DFT results

According to transition-state theory on optB88-vdW//r²SCAN+rVV10, the reaction Si(nBu)(OH)3 → C4H11O3Si* + H* (by O-H scission; Si(nBu)(OH)3 = butyltrihydroxysilane) on bare W(110) (1.13 nm² cell, gas at 10 Pa) (remark: r2SCAN+rVV10 missed its lab check on sticking probabilities; with estimated vibrations) has a lg(k_rev/s⁻¹), T = 250 °C of -4.6 and a log10 of the reactive sticking coefficient at 250 °C of 0.0.